{"formula": "zinc-blende AlP", "sg": "F-43m", "case": "interstitial H, charge -1, no free-carrier scattering, 1e20 defects/cm³", "xc": "r2SCAN + T-matrix and Boltzmann transport", "remark": "this method missed its lab check on dopants that give free carriers; the defect's scattering is probably a little low", "lattice thermal conductivity κ_L at 300 K with the defect modeled as a massless force-constant perturbation [W m⁻¹ K⁻¹]": 48.7}
{"formula": "c-indium oxide", "case": "F in an interstitial position (F_i), net spin 1 μB at charge 0 and 0 μB at charge -1", "xc": "HSE06", "remark": "from an extrapolated curve; such values missed their lab check", "relaxation energy in charge state 0, from the equilibrium geometry of charge state -1 [eV]": 1.26}
{"formula": "clean (100) surface of silicon with buckled dimers in a p(2×2) arrangement", "case": "one impact of a neutral 25 eV Ar atom, incident at 55° from the normal, on a line that passes 0.80 Å from Si at the top and 1.31 Å from Si 1.4 Å below the top, slab at 0 K, depths below the host's highest atom, negative above it", "xc": "r2SCAN molecular dynamics", "remark": "one trajectory, not a mean", "potential energy gain after 1.2 fs [eV]": -0.02, "potential energy gain after 7.1 fs [eV]": 0.16, "potential energy gain after 13.1 fs [eV]": 1.02, "potential energy gain after 19.2 fs [eV]": 3.23, "potential energy gain after 26 fs [eV]": 6.99, "potential energy gain after 34.2 fs [eV]": 3.79}
{"formula": "amorphous In-Zn-O with In:Zn = 2:1", "case": "O atom (bonded to 3 In at 2.03 to 2.13 Å), defect-free, quenched sample 6", "xc": "LAK on r2SCAN geometries", "remark": "such values missed their lab check; a learned potential made the glass", "¹⁷O quadrupole coupling C_Q (eQV_zz/h) [MHz]": 4.44}
{"formula": "clean hexagonal La2O3(0001)", "case": "surface O atom (bonded to 3 La, and to Si of the adsorbate; 0.5 Å above the adsorbate-free surface's top heavy atom) beside reacted Si2H6 (split into SiH3 (on O) and SiH3 (on La)), coverage 0.83 per nm²", "xc": "r2SCAN ΔSCF on r2SCAN+rVV10 geometries", "remark": "its lab check passed, but had no case like this; the substrate's O line converged slowly; other products may be lower", "O 1s BE shift from the substrate line (initial-state part only) [eV]": 1.40}
{"formula": "amorphous In-Ga-Zn oxide (In:Ga:Zn = 2:3:1)", "case": "In atom (with a share of the trapped electrons; neighbours O at 2.17, 2.20 and 2.29 Å; nearest metal In at 2.92 Å; 4.08 Å from the defect) at an O vacancy holding one H (charge -1; as H on metal; the missing O was bonded to 2 In and 2 Ga; nearest metals Ga at 1.8 Å, In at 2.4 Å, Ga at 2.5 Å, In at 3.1 Å and In at 3.3 Å)", "xc": "r²SCAN", "remark": "a learned potential made the glass; it may ionize in a larger cell; metals trap two of the electrons, and in HSE06 such forms are almost never as stable as charge +1", "defect-induced increase in the s-electron population of the atom's sphere": 0.29}
{"formula": "ZnInGaO4 (indium gallium zinc oxide)", "sg": "R3m, #160", "case": "Fe-for-In substitution (FeIn), ordered model, charge +1, 4 unpaired electrons, no free-carrier scattering, 1e20 defects/cm³", "xc": "PBEsol (partly with r2SCAN force constants) + T-matrix and Boltzmann transport", "remark": "the same calculation in r2SCAN missed its lab check on dopants that give free carriers; the defect's scattering is probably a little low; leaves out scattering by the defect's spin or reorientation; the change in the bonds probably reaches beyond the atoms calculated; the real, disordered material conducts heat much less well", "average inverse relaxation time for phonon-defect scattering at 0.5 THz (force-constant change ΔK only) [ns⁻¹]": 0.098, "average inverse relaxation time for phonon-defect scattering at 1 THz (force-constant change ΔK only) [ns⁻¹]": 1.8, "average inverse relaxation time for phonon-defect scattering at 1.5 THz (force-constant change ΔK only) [ns⁻¹]": 12, "average inverse relaxation time for phonon-defect scattering at 2 THz (force-constant change ΔK only) [ns⁻¹]": 68, "average inverse relaxation time for phonon-defect scattering at 3 THz (force-constant change ΔK only) [ns⁻¹]": 48, "average inverse relaxation time for phonon-defect scattering at 4 THz (force-constant change ΔK only) [ns⁻¹]": 73}
{"formula": "MoP", "sg": "P-6m2", "case": "free-standing 1.18 nm diameter [0001] nanowire, 24 atoms per repeat, as Mo12P12", "xc": "RPBE on rescaled r2SCAN geometries", "remark": "functionals differ widely on its moments", "maximum atomic magnetic moment [Bohr magnetons]": 0.26, "lowest site magnetic moment (largest moment taken as positive) [Bohr magnetons]": -0.26, "summed site magnetic moments Σm_i per 24-atom cell [Bohr magnetons]": 0.00}